First-principles data

Crystal & Space group & Case & Method & Remark & Result \\
\hline
Nb$_3$MoRu$_2$ & P4/mmm & $\mathrm{Nb_{Ru}}^{0}$, 24-atom cell & DFT-r2SCAN & - & average nearest-neighbor outward relaxation at the defect site 0.003 Å; maximum host-atom displacement Δr$_{max}$ 0.055 Å \\
Sc$_3$RuGa$_2$Al$_2$Zn & Amm2 & - & DFT (LDA) & doubtful: it includes the strain energy of another functional's geometry & ΔE$_{mix}$ vs. P$\bar{6}$2m Sc$_3$RuGa$_2$Al$_3$ and P$\bar{6}$2m Sc$_3$RuGa$_2$Zn$_3$ -0.311 meV/atom \\